Computed values

Within r2SCAN+rVV10, NaGdCl₄ (P1̄) is found to have an unsigned quadrupole coupling constant (QCC) of Gd of 220 MHz and a highest Gd NQR frequency of 119 MHz.
HfGaSn (Cmcm) was studied in DFT-r2SCAN, where its unsigned quadrupole coupling constant (QCC) of Ga equals 27.1 MHz, its highest Ga NQR frequency equals 14.4 MHz, its principal EFG component Vzz at the Sn site equals -11.9 ×10²¹ V/m² and its tin electric field gradient (EFG) asymmetry parameter equals 0.28.
Within DFT-r2SCAN, MnInCrSe3 (Cmcm) is found to have an unsigned quadrupole coupling constant (QCC) of In of 115 MHz, a highest In NQR frequency of 19.1 MHz, a principal EFG component Vzz at the Cr site of 2.21 ×10²¹ V/m², a chromium electric field gradient (EFG) asymmetry parameter of 0.07, an unsigned quadrupole coupling constant (QCC) of Cr of 8.03 MHz and a highest Cr NQR frequency of 4.02 MHz.
Within DFT-r2SCAN, HfRuP (P6̄2m) is found to have an unsigned quadrupole coupling constant (QCC) of Ru of 50.9 MHz and a highest Ru NQR frequency of 14.4 MHz.
Within DFT-r2SCAN, Sc₂TaRh₅B₂ (P4/mbm) is found to have an unsigned quadrupole coupling constant (QCC) of Ta of 141 MHz, a highest Ta NQR frequency of 30.3 MHz, a principal EFG component Vzz at the B site of -0.40 ×10²¹ V/m², a boron electric field gradient (EFG) asymmetry parameter of 0.10, an unsigned quadrupole coupling constant (QCC) of B of 0.395 MHz and a highest B NQR frequency of 0.198 MHz.
Within DFT-r2SCAN, LaMgNiCd (Cmc2₁) is found to have an unsigned quadrupole coupling constant (QCC) of Mg of 2.84 MHz, a highest Mg NQR frequency of 0.840 MHz, a principal EFG component Vzz at the Ni site of 8.72 ×10²¹ V/m², a nickel electric field gradient (EFG) asymmetry parameter of 0.13, an unsigned quadrupole coupling constant (QCC) of Ni of 34.2 MHz and a highest Ni NQR frequency of 17.1 MHz.
PdZr₂Te₄ (C2/m) was studied in r2SCAN+rVV10, where its unsigned quadrupole coupling constant (QCC) of Zr equals 14.6 MHz and its highest Zr NQR frequency equals 4.37 MHz.
BaLaCr₂O₈ (C2) was studied in r2SCAN+U, where its unsigned quadrupole coupling constant (QCC) of La equals 113 MHz, its highest La NQR frequency equals 24.1 MHz, its principal EFG component Vzz at the Cr site equals -4.00 ×10²¹ V/m², its chromium electric field gradient (EFG) asymmetry parameter equals 0.70, its unsigned quadrupole coupling constant (QCC) of Cr equals 14.5 MHz and its highest Cr NQR frequency equals 7.82 MHz.
Within DFT-r2SCAN, CuZrTiS₄ (Imma) is found to have an unsigned quadrupole coupling constant (QCC) of Zr of 5.85 MHz, a highest Zr NQR frequency of 1.71 MHz, a principal EFG component Vzz at the Ti site of 1.14 ×10²¹ V/m², a titanium electric field gradient (EFG) asymmetry parameter of 0.03, an unsigned quadrupole coupling constant (QCC) of Ti of 6.78 MHz and a highest Ti NQR frequency of 1.45 MHz.
BaMgCuAs₂ (I4̄m2) was studied in DFT-r2SCAN, where its unsigned quadrupole coupling constant (QCC) of Mg equals 1.73 MHz, its highest Mg NQR frequency equals 0.519 MHz, its principal EFG component Vzz at the Cu site equals -0.29 ×10²¹ V/m², its copper electric field gradient (EFG) asymmetry parameter equals 0.00, its unsigned quadrupole coupling constant (QCC) of Cu equals 1.56 MHz and its highest Cu NQR frequency equals 0.780 MHz.
C5H12ClN (P21/c) was studied in r2SCAN+rVV10, where its unsigned quadrupole coupling constant (QCC) of Cl equals 8.26 MHz and its highest Cl NQR frequency equals 4.15 MHz.
C₁₄H₁₄F₆N₂O₆S₂ (P1̄) was studied in r2SCAN+rVV10, where its unsigned quadrupole coupling constant (QCC) of S equals 4.64 MHz and its highest S NQR frequency equals 2.42 MHz.